Computed values

crystal & case & theory & remark & stable charge across the gap of InAs [e] \\
\hline
O vacancy with added H near the Al$_2$O$_3$/In-terminated InAs(001) interface & 0.4 Å into the amorphous Al2O3 from interface 1, the upper cation-terminated (001) face of InAs against Al2O3 & TASK & one site in one model; shallow levels aren't counted; includes a wider rearrangement of the stack & 1 \\
V_In close to the interface of HfO$_2$ and In-terminated InAs(001) & at a depth of 1.0 Å in InAs from interface 2 with HfO$_2$, bottom InAs(001) face with cation termination, site with bonds to 2 As and 2 O & hybrid DFT (HSE06) & one site in one model; shallow levels aren't counted; the defect moves or rebonds away from this site & 3 \\